formula	symmetry	system	theory	remark	static dielectric constant
CaB2SiO6	R-3, #148	+2% biaxial strain in the (11-20) plane, other dimensions held	GGA-PBEsol	-	9.8
Rb2NaNbO4	I-42m, #121	-	r2SCAN meta-GGA	-	5.7
ordered Mg0.5Hg0.25Zn0.25Te	Pmm2, #25	+0.8% biaxial strain in the (100) plane	r²SCAN+D3(BJ)	-	10.9
Ba2MgCaSe4	P2/m, #10	-	r2SCAN meta-GGA	-	17.3
K4ZnSb2	R-3m, #166	+1% biaxial strain in the (10-10) plane	r2SCAN meta-GGA	doubtful	8.0
KSc2NbO6	R3, #146	-	GGA-PBEsol	-	18.1
In2TeS4	I4/m, #87	-	r2SCAN meta-GGA	-	17.2
Be4Se3O	P-43m, #215	-1% uniaxial strain along [110]	N12	-	8.2
La2HfZrO7	Cm, #8	at 15 GPa	GGA-PBEsol	-	22.7
BeLi2SnS4	I-4, #82	-	r2SCAN meta-GGA	-	7.5
ordered AlP0.4As0.6	I-4m2, #119	at 1.5 GPa	r²SCAN+D4	-	9.8
BaLa2TiO6	R3, #146	-	GGA-PBEsol	-	26.5